First-principles data

Within HSE06, Ag₂AlGaO₄ (space group P-3m1, #164) ((1,1) superlattice) is found to have a volume of 11.6 Å³/atom.
Within BLYP, Nb₂Pd₃Pt₃ (space group Pmmn, #59) ((2,2) superlattice) is found to have a density of states within about 0.4 eV of the Fermi level of 0.548 states/eV per atom.
CrMoAs₄ (space group P-6m2, #187) ((1,1) superlattice) was studied in PBEsol, where its reflectance at 589 nm equals 46.88 %, its refractive index at 589 nm equals 4.527, its extinction coefficient at 589 nm equals 1.883, its refractive index at 193 nm equals 1.422 and its extinction coefficient at 193 nm equals 2.498.
Zr₄TeSe (space group C2/m, #12) was studied in r2SCAN, where its density of states within about 0.4 eV of the Fermi level equals 0.542 states/eV per atom.
CrCoCuIn (space group P4/nmm) (1 + 1 superlattice) was studied in PBEsol, where its density equals 8.896 g/cm³, its mean distance to the nearest neighbour equals 2.551 Å, its lattice constant a equals 4.153 Å, its lattice constant c equals 6.261 Å, its mean distance from Co to its 8 nearest neighbours equals 2.551 Å and its mean distance from Cu to its 8 nearest neighbours equals 2.653 Å.
Within PBEsol, TaNb₃Co₂Ni₂ (space group I4mm, #107) ((1,1) superlattice) is found to have a volume of 14.0 Å³/atom.
YAuCd (space group P4/mmm, #123) was studied in PET-OMat-S (machine-learned potential), where its volume equals 22.8 Å³/atom.
Within SevenNet-l3i5 (machine-learned potential), Mn4Fe (space group I4/m) (remark: doubtful: it relaxed to a cell whose proportions differ from the given one's by over 8%) is found to have an elastic constant C11 of 336.9 GPa, an elastic constant C12 of 85.29 GPa, an elastic constant C13 of 203.7 GPa, an elastic constant C33 of 313.8 GPa, an elastic constant C44 of 168.8 GPa and a highest zone-centre vibration of the computed cell of 269.2 cm⁻¹.
Within MS-PBEl, SrAuSi (space group P-6m2, #187) (remark: doubtful: it includes the strain energy of another functional's geometry) is found to have an energy of formation of -0.63 eV/atom.
TiNi2Ge2 (space group I4/mmm) was studied in r²SCAN-L (remark: doubtful: it includes the strain energy of another functional's geometry), where its energy of formation equals -0.31 eV/atom.
Within r2SCAN, CuInSeS (space group Pmm2, #25) ((1,1) superlattice) is found to have a shear modulus (Hill average) of 25.01 GPa, a Young's modulus (Hill average) of 66.78 GPa, a Poisson's ratio (Hill average) of 0.335, a longitudinal speed of sound in a polycrystal of 4.380 km/s, a transverse speed of sound in a polycrystal of 2.180 km/s and an elastic Debye temperature of 256.7 K.
BaSrEuBi₂ (space group P2/m, #10) ((1,1) superlattice) was studied in PBEsol, where its density of states within about 0.4 eV of the Fermi level equals 1.804 states/eV per atom, its spin polarisation near the Fermi level equals 95.41 % and its largest spin moment on one atom equals 6.637 μB.
MgAl2Se4 (space group P-42m) was studied in PBEsol, where its volume equals 24.8 Å³/atom.
GdScCu₄ (space group Pmma, #51) ((1,1) superlattice) was studied in PBEsol, where its bulk modulus equals 99 GPa.
Mg4Ag6InHg (space group P21/m) (2 + 2 superlattice) was studied in r2SCAN, where its density equals 7.979 g/cm³, its mean distance to the nearest neighbour equals 2.836 Å, its lattice constant a equals 5.789 Å, its lattice constant b equals 4.689 Å, its lattice constant c equals 16.25 Å and its β of the conventional cell equals 90.26 °.
Within HSE06, Mo2B3 (space group Cmcm) is found to have a density of states within about 0.4 eV of the Fermi level of 0.325 states/eV per atom.